1. surface reaction Al(CH3CH(CH2)CH3)2Br(ads) → Al(CH3CH(CH2)CH3)2(ads) + Br(ads) on Al3Ta(110) with Al termination: r²SCAN+rVV10//rev-vdW-DF2 (remark: this method puts whole depositions too far uphill) surface reaction energy ΔE, each adsorbate in its own cell 0.35 eV
2. gaseous CdCl, name: cadmium monochloride: binary-encounter-Bethe (BEB) theory on Hartree-Fock orbitals with an ωB97M-V threshold (remark: not checked against measurements) total electron-impact ionization cross section at the peak 7.74 Å², peak position of the electron-impact ionization cross section 70 eV
3. rhombohedral Sb2Te3, interstitial O atom: hybrid DFT (HSE06) (remark: a lower state may be missing; a further charge may be stable; this method missed its lab check) most positive thermodynamically stable charge state 0.00 e, lowest stable charge state q -2 e
4. one P atom on free-standing monolayer h-BN with a single B vacancy, where it lands: HSE06-D3(BJ) on r²SCAN+rVV10 geometries computed Γ-point band gap (71-atom sheet supercell) 4.87 eV